DFT results

Formula & System & Method & Remark & Reaction energy [eV] \\
\hline
threefold-coordinated Si atom bonded to two O and one Si near the interface of SiO₂ on Si₀.₇₅Ge₀.₂₅(110) strained to the in-plane lattice constant of Si & 1.4 Å into the amorphous SiO2 from interface 1, total charge 0, reaction: Si-Cl + H2O → Si-OH + HCl & r²SCAN+rVV10 & one path at one site in one model; not checked against measurements & -0.03 \\